{"formula": "L12 Pt3Ag", "sg": "Pm-3m", "case": "(311) surface, 5.9 Å slab", "xc": "HSEsol", "calculated energy gap [eV]": 0.0}
{"formula": "Cs2LiIrBr6", "sg": "P-3m1", "xc": "LDA", "remark": "without LO-TO splitting", "highest Γ-point phonon frequency [cm⁻¹]": 328}
{"formula": "VB3", "sg": "R-3m", "case": "(11-20) surface, 5.8 Å film", "xc": "LDA", "remark": "doubtful: it includes the strain energy of another functional's geometry", "E_surf [J/m2]": 3.9}
{"formula": "Pt2Zn3Sn2", "sg": "P6_3/mmc", "case": "Sn-site Mg, 1-in-12 replacement", "xc": "PET-OMat-S (machine-learned potential)", "substitution energy E_sub [eV]": -0.4}
{"formula": "CrWN2", "sg": "R3m", "case": "(11-20) surface, 4.3 Å slab", "xc": "HSE06", "remark": "not the ground state", "calculated energy gap [eV]": 0.0}
{"formula": "RuRhNi2", "sg": "I-4m2", "xc": "PET-OMat-S (machine-learned potential)", "elastic stiffness coefficient c44 [GPa]": 142.6, "Hill-averaged Poisson ratio": 0.305, "longitudinal wave velocity of the polycrystalline aggregate [km s⁻¹]": 5.962, "polycrystalline transverse sound velocity [km s⁻¹]": 3.155, "Debye temperature from elastic constants [K]": 454.2}
{"formula": "TiPtGa", "sg": "P6_3/mmc", "case": "(11-20) surface, 6.5 Å slab", "xc": "TM", "remark": "doubtful: it includes the strain energy of another functional's geometry", "E_surf [J/m2]": 2.3}
{"formula": "Ta3N5", "sg": "Cmcm", "case": "Zr substituting for Ta (site 2 of 2), 1 in 18", "xc": "r2SCAN+rVV10", "substitution energy E_sub [eV]": 0.6}
{"formula": "YScIrNi", "sg": "F-43m", "xc": "v2-sregTM", "density of states within about 0.2 eV of the Fermi energy [states/eV per atom]": 0.549, "average band velocity magnitude at EF [10⁵ m/s]": 5.733}
{"formula": "CoNbGe2", "sg": "P4/nmm", "case": "(100) surface, 7.4 Å slab", "xc": "HSE06", "density of states within about 0.2 eV of the Fermi energy [states/eV per atom]": 0.368}
{"formula": "IrPd3", "sg": "I4/mmm", "case": "(100) surface, 5.8 Å slab", "xc": "PET-MAD-S 1.6 (machine-learned potential)", "E_surf [J/m2]": 2.0}
{"formula": "Pd7SnP2", "sg": "Fmmm", "case": "(110) surface, 7.9 Å film", "xc": "PBEsol", "density of states within about 0.2 eV of the Fermi energy [states/eV per atom]": 0.412}
{"formula": "Mo3Al2C", "sg": "P4132", "case": "Cd substituting for Mo, 1 in 12", "xc": "r2SCAN", "unit cell dimension a [Å]": 6.901, "mean distance between the dopant and its 2 nearest neighbours [Å]": 2.460, "per-atom volume change ΔV/V0 [%]": 1.917}
{"formula": "FeZn2", "sg": "Cmcm", "case": "(001) surface, 12.6 Å slab", "xc": "PBEsol+DMFT", "largest screened d-shell local moment in the paramagnetic phase [μB]": 2.006, "maximum equal-time d-shell moment [μB]": 2.408}
{"formula": "zeta′-Au5Sn", "xc": "WC", "density of states within about 0.4 eV of the Fermi energy [states/eV per atom]": 0.268}
{"formula": "MoVTe4", "sg": "Cm", "case": "2D form, 1 layer thick", "xc": "rVV10", "calculated energy gap [eV]": 0.0}